formula, space group, method, remark, calculated band gap [eV]
TlInSSe, No. 160, DFT-PBEsol, doubtful: the gap is so narrow that the bands may be crossed or inverted, 0.06